Compound & Symmetry & Method & Result \\
\hline
CoHfB4 & Pbam & DFT-r2SCAN & bare conduction-electron plasma energy Ep 2.95 eV; minimum unscreened ħω_p over polarizations 2.34 eV; lowest bulk plasmon energy 23.17 eV; fraction of incident sunlight absorbed by an opaque specimen 48 %; light transmittance τv of a 10 nm layer 32 %; hyperbolic spectral bandwidth Δ(ħω) 0.00 eV \\
LuTiO3I & C2/m & r2SCAN+rVV10 shifted to the HSE06 gap & principal index of refraction at λ = 589 nm with vibration direction 30° from c 2.11; refractive index nb at 589 nm 2.16; refractive index at 589 nm in a direction 17° from the a axis 2.23 \\
AuAg2Mg4 & R-3m & DFT-r2SCAN & volume per atom 19.6 Å^3/atom \\
Ru4FeZr5 & P4/mmm & DFT-r2SCAN & C11 344 GPa; C12 97.4 GPa; C13 98.2 GPa; C33 335 GPa; C44 62.7 GPa; C66 64.3 GPa \\
FeFr2Se2 & Ibam & r2SCAN+rVV10 & spin splitting between the valence band edges 0.42 eV; width of the fully spin-polarized energy window above the CBM 0.15 eV \\
Ca8SrAs6 & R-3 & r2SCAN+rVV10 shifted to the HSE06 gap & computed excess of the optical onset over the energy gap 0.55 eV; photon energy at which the direct absorption coefficient reaches 10 μm⁻¹ 2.75 eV; 589 nm absorption coefficient due to k-conserving transitions 0.00 per μm; ideal PCE at 0.5 μm absorber thickness (direct transitions only) 9.6 % \\
TlIrS2O8 & P-3 & DFT-r2SCAN & average partial charge on thallium by Bader partitioning 0.89 e; average partial charge on iridium by Bader partitioning 1.67 e; average partial charge on sulfur by Bader partitioning 4.05 e; average partial charge on oxygen by Bader partitioning -1.33 e \\
CaPrO(BO3) & Pnma & DFT-r2SCAN & conduction-band effective mass 0.63 m0 \\
Mg3HfNi8 & R3m & DFT-r2SCAN & volume per atom 12.9 Å^3/atom \\
VRb2IBr5 & Imm2 & r2SCAN+U+rVV10 & spin splitting between the valence band edges 0.02 eV; width of the fully spin-polarized energy window above the CBM 1.00 eV \\
AlRbP2S7 & C2 & r2SCAN+rVV10 & modulus of rigidity (G) 14.7 GPa; Young's modulus of elasticity 36.8 GPa; Poisson's ratio ν 0.25; density 2.53 g/cc; incompressibility K 21.7 GPa; universal anisotropy factor AU 3.0 \\
TlAsS2O8 & R-3 & DFT-r2SCAN & main component Vzz of the EFG tensor at Tl 7.15 ×10²¹ V/m²; EFG asymmetry parameter η at the Tl site 0.00; main component Vzz of the EFG tensor at As 0.65 ×10²¹ V/m²; EFG asymmetry parameter η at the As site 0.00; magnitude of the As quadrupole coupling constant 4.90 MHz; frequency of the uppermost As NQR line 2.45 MHz \\